First-principles data

[r2SCAN + SOC] Pb2MoO5 in C2/m: valence-band spin splitting = 0.00 meV, valence-band linear Rashba/Dresselhaus spin-splitting coefficient = 0.00 eV Å, CB spin splitting = 0.00 meV, conduction-band spin-splitting coefficient α = 0.00 eV Å